DFT results

Tl2TaNbO6 (Imma) by r²SCAN with independent particles and HSE06's gap, where absorption reaches 1 per μm (remark: by direct transitions alone, 0.98 eV above the indirect gap) → photon energy at which the absorption coefficient reaches 1 μm⁻¹ 1.98 eV
V4C7S8 (P-3) by r2SCAN → V/N 16 Å³ per atom